SrFe2O5 (C2/m); r2SCAN+U; volumetric mass density 4.74 g/cm³; formation energy ΔEcp relative to the most competing phases 54 meV/atom; D(EF) 0.20 per eV per atom
Mn2SiTe4 (Pnma); r2SCAN+rVV10; volumetric mass density 5.44 g/cm³; formation energy ΔEcp relative to the most competing phases 31 meV/atom; cohesive energy 3.45 eV atom⁻¹